We ran MACE-MPA-0 (machine-learned potential) on a Te atom occupying a Sb lattice site (Te_Sb) in ordered AlP0.5As0.25Sb0.25 (R3m) (substitution level 1/4) and found that its substitution energy E_sub is -0.4 eV.

We ran PBEsol+D3(BJ) on an As atom occupying a Te lattice site (As_Te) (next to 1 Cd and 3 Zn) in ordered Cd0.5Zn0.5Te (P3m1) (25% As substitution) and found that its theoretical largest spacing between adjacent energy levels near the Fermi level is 0.345 eV and its theoretical occupied-unoccupied gap is 0.000 eV.

When antifluorite lithium oxide(111) surface (thickness t = 5.3 Å) is calculated with PET-MAD-S 1.6+D3(BJ) (machine-learned potential), the surface formation energy is 1.0 J m-2.

When MgN6Si3Zn2 (P31m) is calculated with DFT-PBE, the formation energy per atom is -0.6 eV/atom.

We ran DFT-PBE on NaPSn(11-20) surface (P6_3mc) (thickness t = 5.9 Å) and found that its electron affinity (EA) is 3.2 eV.

We ran PET-OMAD-S (machine-learned potential) on Ge2SSe2Sn (P3m1) (remark: without LO-TO splitting) and found that its highest phonon wavenumber at q = 0 (without LO–TO splitting) is 225 cm-1.

When Mo2NbTi(010) surface (Imm2) (thickness t = 6.7 Å) is calculated with DFT-PBE, the D(E) averaged from about 0.2 eV below to about 0.2 eV above E_F is 1.367 states/eV per atom.

We ran DFT-r2SCAN on the (11-20) surface of Y2ScAlO6 (P-6m2) (5.3 Å film) (remark: doubtful: it includes the strain energy of another functional's geometry) and found that its surface formation energy is 1.3 J m-2.

We ran RPBE on AlGa2O6Ti (R3) and found that its largest local magnetic moment (spin contribution) is 0.849 μ_B.

When the (001) surface of alpha-cristobalite SiO2 (P41212) (5.3 Å film) is calculated with DFT-PBE, the electron affinity (EA) is 4.6 eV. In the lab, SiO2 (amorphous) shows an electron affinity of 0.9 eV (300 K, approximate).

When GeMgMn(100) surface (P4/nmm) (thickness t = 5.8 Å) is calculated with RPBE, the magnetic moment per atom is 1.0 μB/atom.

When a Si atom occupying a B lattice site (Si_B) in calcite-type aluminum orthoborate (substitution level 1/8) is calculated with DFT (LDA) (remark: doubtful: it includes the strain energy of another functional's geometry), the substitution energy E_sub is 3.7 eV.